reaction RuO(dmbd)* → RuO* + dmbd* on Ru(0001), dmbd: 2,3-dimethylbutadiene
functional: r2SCAN+rVV10//rev-vdW-DF2
remark: this method puts whole depositions too far uphill
reaction energy relative to isolated adsorbed species, without coadsorbate interactions: -0.22 eV

pre-reaction complex of the gas-phase insertion HfCl4 + SiCl2 → Hf(SiCl3)Cl3, 2S+1 = 1
functional: ωB97X-D3(BJ)
r(Hf–Cl) of the scissile bond: 2.66 Å
MBO(Hf–Cl) for the bond broken during the reaction: 0.41
Hf–Si separation for the bond created by the reaction: 3.26 Å
hafnium-silicon bond order from Mayer analysis for the bond that the reaction forms: 0.00
Si–Cl separation for the bond created by the reaction: 2.24 Å
silicon-chlorine bond order from Mayer analysis for the bond that the reaction forms: 0.85